DFT results

| Formula | System | Functional | Remark | Result |
|---|---|---|---|---|
| amorphous 1:2:1 indium-gallium-zinc oxide | O atom (bonded to 1 In and 2 Ga; 3.46 Å from the defect) at an O vacancy holding two H (charge +2; as one H on metal and a hydroxyl; the missing O was bonded to 1 Ga and 3 Zn; nearest metals Zn at 1.8 Å, Zn at 1.9 Å, Zn at 2.1 Å, Ga at 2.4 Å and In at 3.4 Å) | r2SCAN meta-GGA | such values missed their lab check; a learned potential made the glass | ¹⁷O quadrupolar coupling constant C_Q 3.42 MHz; electric field gradient asymmetry parameter 0.79 |
| the gas-phase dissociative electron attachment e⁻ + NiOBr → NiBr⁻ + O | - | ωB97M-V//ωB97X-D3(BJ) | not checked against measurements; a ground state's spin is unsure | thermodynamic energy threshold E_thr at 0 K 1.77 eV |
| gas-phase ion-pair formation e⁻ + IMe → C4H5N2⁻ (SMILES C[N+]1=[C-][N]C=C1) + CH3⁺ + e⁻ | parent molecule: 1,3-dimethylimidazol-2-ylidene | B2GP-PLYP-D3(BJ)//ωB97X-D3(BJ) | not checked against measurements | thermodynamic energy threshold E_thr at 0 K 11.22 eV |
| amorphous SiBCN with 8% H (modelled as Si28B24N54C8H10) | reaction B-C + NH3 → B-NH2 + H-C of one molecule with one B-C bond, at one 1.55 Å bond picked as typical, with the attacked B bonded to 2 N and 1 C, and the leaving C to 2 B and 2 Si at angles of 99°, 111° and 118° to the bond | r²SCAN+rVV10 | barely checked against measurements; the glass is a bond-switching model; this glass's gap and easiest reactions may be those of defects; probably about 0.2 eV too low, to judge by coupled cluster on molecules | barrier height ΔE‡ relative to the infinitely separated molecule and glass 1.58 eV |
| splitting of surface-bound SiH3N(C(CH3)(NCH(CH3)2))(CH(CH3)2) into surface-bound SiH3 and N,N'-diisopropylacetamidinate fragments on the Si-terminated (111) face of NiSi2 | iPr-amd: N,N'-diisopropylacetamidinate | rev-vdW-DF2 | this method missed its lab check | forward activation barrier from the adsorbed reactant 0.34 eV; ETS relative to the gas-phase reactant -0.31 eV |
| Ba-doped polar orthorhombic HfO2 (Pca2₁) with Ba on 3.12% of cation sites and charge-compensating vacancies on 1.56% of O sites | (111) film at -3% biaxial strain, one quasi-random Hf31BaO63 cell, uniform polarization reversal through the tetragonal structure | DFT (PBEsol) | not checked against measurements; the tetragonal structure is no minimum here, so the path may pass by others | energy barrier for polarization reversal 80.9 meV per formula unit; energy of the switched state relative to the initial state, with the dopant sites unchanged 73.7 meV per formula unit; half the switched polarization along c 55.8 μC cm⁻² |
| gas-phase dissociative electron attachment e⁻ + TiCpCl2 → TiCl2 + Cp⁻ | - | B2GP-PLYP-D3(BJ)//ωB97X-D3(BJ) | not checked against measurements | thermodynamic energy threshold E_thr at 0 K 2.31 eV |
| CH2NC(CH3)NC adsorbed on Ni-terminated δ-Ni2Si(100) (axes b < a < c) | - | optB88-vdW//rev-vdW-DF2 | the same calculation in rev-vdW-DF2 missed its lab check | formation energy referenced to gas-phase CH4, NH3 and H2 5.46 eV |
| gaseous InMe2(Me-amd)⁺ | doublet, cation of: (N,N'-dimethylacetamidinato)dimethylindium | ωB97X-D3(BJ) | - | Hirshfeld charge on In 0.66 e; charge per CH3 ligand (Hirshfeld) -0.10 e; Hirshfeld charge on the N,N'-dimethylacetamidinato ligand 0.54 e; Hirshfeld atomic spin population of indium 0.01; Hirshfeld spin density on each methyl ligand 0; Hirshfeld spin population on the N,N'-dimethylacetamidinato ligand 0.99 |
| amorphous 5:1:3 indium-gallium-zinc oxide | O atom (bonded to 4 In; to 3 In and 1 Zn without the defect; 3.95 Å from the defect) at interstitial H (charge +1; as a hydroxyl; nearest metals Zn at 2.4 Å, In at 2.7 Å, In at 2.9 Å, In at 2.9 Å and In at 2.9 Å) | r2SCAN meta-GGA | not checked against measurements; a learned potential made the glass; includes a lasting rearrangement of the glass; without the cell's charged background, about 0.2 eV higher per unit of positive charge; with the core hole its sign may differ | initial-state O 1s core-level shift (CLS) from the mean O binding energy in the defect-free film 0.09 eV; initial-state O 1s core-level binding energy shift relative to the same atom in the defect-free structure 0.39 eV |
| SiOCH model surface of methylated a-SiO2 (2.8 Si-CH3/nm², 1.4 OH/nm²) | reaction Si(OH)(OtBu)3 → C12H27O4Si* + H* (by O-H scission, opening one of the surface's Si-O bonds; Si(OH)(OtBu)3 = tris(tert-butoxy)(hydroxy)silane), 1.45 nm² cell | ωB97M-V//r²SCAN+rVV10 | r2SCAN+rVV10 missed its lab check on barriers; a lower path may exist; one patch of a glass that a learned potential made; the slab may have a lower form | reaction barrier from the adsorbed state 1.55 eV; transition-state energy relative to the separated reactants 0.41 eV |
| beryllium-doped tetragonal ZrO2 (space group P42/nmc) with Be on 3.12% of its cation sites and compensating vacancies on 1.56% of its O sites | clamped to the polar phase's (001) plane at +2% biaxial strain, in its own lowest orientation, one quasi-random Zr31BeO63 cell | r²SCAN+rVV10 | the tetragonal cell is distorted, and is tetragonal only on average | ⟨Z*⟩ of Be 2.05 e; ⟨Z*⟩ of Zr 5.25 e; ⟨Z*⟩ of O -2.62 e |